DFT results

## SrSn₄ [Cmcm]
DFT (r2SCAN) results
unscreened intraband plasma energy: 5.47 eV
lowest bare plasma energy over all polarisations: 4.85 eV
lowest-energy plasmon: 13.34 eV
plasmonic quality factor −ε_1/ε_2 at 633 nm: 1.1
total solar absorptance of an opaque surface: 23 %
daylight transmission at 10 nm thickness: 21 %

## cubic PrH₂
DFT (r2SCAN) results
unscreened intraband plasma energy: 4.25 eV
lowest-energy plasmon: 1.48 eV
interband transition threshold: 1.80 eV
transparency window width above the plasmon energy: 0.33 eV
total solar absorptance of an opaque surface: 56 %
daylight transmission at 10 nm thickness: 58 %

## TiZn₂In [P4/mmm]
DFT (r2SCAN) results
unscreened intraband plasma energy: 4.46 eV
lowest bare plasma energy over all polarisations: 4.40 eV
lowest-energy plasmon: 13.44 eV
total solar absorptance of an opaque surface: 50 %
daylight transmission at 10 nm thickness: 26 %
width of the hyperbolic frequency range: 0.00 eV

## La₄RhAu₃ [Pmm2]
DFT (r2SCAN) results
unscreened intraband plasma energy: 3.65 eV
lowest bare plasma energy over all polarisations: 2.71 eV
lowest-energy plasmon: 11.36 eV
plasmonic quality factor −ε_1/ε_2 at 633 nm: 0.30
total solar absorptance of an opaque surface: 42 %
daylight transmission at 10 nm thickness: 35 %

## Sc₄OsGa₃ [P4/mmm]
DFT (r2SCAN) results
unscreened intraband plasma energy: 3.34 eV
lowest bare plasma energy over all polarisations: 3.08 eV
lowest-energy plasmon: 14.37 eV
total solar absorptance of an opaque surface: 46 %
daylight transmission at 10 nm thickness: 16 %
width of the hyperbolic frequency range: 0.00 eV

## Hf₂Pd₄ZnAl [P3̄m1]
DFT (r2SCAN) results
unscreened intraband plasma energy: 4.80 eV
lowest bare plasma energy over all polarisations: 4.08 eV
lowest-energy plasmon: 13.45 eV
plasmonic quality factor −ε_1/ε_2 at 633 nm: 0.10
total solar absorptance of an opaque surface: 45 %
daylight transmission at 10 nm thickness: 46 %

## Pd₈CuIn₂ [C2/m]
DFT (r2SCAN) results
unscreened intraband plasma energy: 4.57 eV
lowest bare plasma energy over all polarisations: 4.05 eV
plasmonic quality factor −ε_1/ε_2 at 633 nm: 0.43
total solar absorptance of an opaque surface: 35 %
daylight transmission at 10 nm thickness: 27 %
width of the hyperbolic frequency range: 0.00 eV

## Cr₃NiSb₄ [P3̄m1]
DFT (r2SCAN) results
unscreened intraband plasma energy: 3.37 eV
lowest bare plasma energy over all polarisations: 2.74 eV
lowest-energy plasmon: 16.69 eV
total solar absorptance of an opaque surface: 47 %
daylight transmission at 10 nm thickness: 25 %
width of the hyperbolic frequency range: 0.00 eV

## AuSc₆S₄ [Cmcm]
DFT (r2SCAN) results
unscreened intraband plasma energy: 2.91 eV
lowest bare plasma energy over all polarisations: 1.96 eV
lowest-energy plasmon: 12.29 eV
plasmonic quality factor −ε_1/ε_2 at 633 nm: 0.42
total solar absorptance of an opaque surface: 44 %
daylight transmission at 10 nm thickness: 46 %

## YPtIn [P-62m]
DFT (r2SCAN) results
unscreened intraband plasma energy: 3.94 eV
lowest bare plasma energy over all polarisations: 3.18 eV
lowest-energy plasmon: 13.93 eV
total solar absorptance of an opaque surface: 46 %
daylight transmission at 10 nm thickness: 25 %
width of the hyperbolic frequency range: 0.00 eV

## YPdZn₄ [F4̄3m]
DFT (r2SCAN) results
unscreened intraband plasma energy: 3.73 eV
lowest-energy plasmon: 12.61 eV
plasmonic quality factor −ε_1/ε_2 at 633 nm: 0.14
total solar absorptance of an opaque surface: 42 %
daylight transmission at 10 nm thickness: 17 %
mean ε2 over 800–2500 nm (interband only, no Drude term): 24

## SrCa3Mg3 [Cmmm]
DFT (r2SCAN) results
unscreened intraband plasma energy: 3.92 eV
lowest bare plasma energy over all polarisations: 3.78 eV
lowest-energy plasmon: 9.10 eV
plasmonic quality factor −ε_1/ε_2 at 633 nm: 1.4
total solar absorptance of an opaque surface: 29 %
daylight transmission at 10 nm thickness: 53 %